Simulation summary

Calculations on the (11-20) surface of Cd5S3Te2 [R3m] (6.4 Å film) with HISS yield a calculated minimum direct band gap of 2.675 eV.
Calculations on Ca₂Pd₄InSn [P-3m1] with AM05 yield an electronic DOS in a window of about ±0.2 eV centered on the Fermi energy of 0.474 states/eV per atom.
Calculations on Ti₅In (100) [Cmmm] (t_film = 8.2 Å) with r2SCAN yield an electronic DOS in a window of about ±0.2 eV centered on the Fermi energy of 1.403 states/eV per atom.
With HSE06, we obtain for the (10-10) surface of Sr2CaO3 [P-3m1] (9.2 Å film) a γ_surf of 1.62 J m-2.
With PBE0, we obtain for Si₂CN₄ [Pc] a calculated widest band gap in the vicinity of the Fermi level of 6.535 eV and a calculated energy of the lowest unoccupied state relative to the highest occupied state of 6.535 eV.
Calculations on Ta₅Ru [Cmmm] with PET-MAD-S 1.6 (machine-learned potential) yield a volume per atom of 17.1 Å³/atom.
Calculations on Ti₄Co (100) [I4/m] (t_film = 3.5 Å) with HISS yield an electronic DOS in a window of about ±0.2 eV centered on the Fermi energy of 0.682 states/eV per atom.
With rev-vdW-DF2, we obtain for a sheet of SnSSe [P6₃mc] (1-layer slab) (remark: doubtful) an E_vac − E_VBM of 6.49 eV.